| Compound | Space group | Functional | Bulk modulus B0 [GPa] |
|---|---|---|---|
| BiCuSe | Pnma | r2SCAN+rVV10 | 52 |
| KSrFe4As4 | P4/mmm | DFT (r2SCAN) | 46 |
| TaSi | Immm | DFT (r2SCAN) | 191 |
| Heusler Fe2VGa | - | DFT (LDA) | 268 |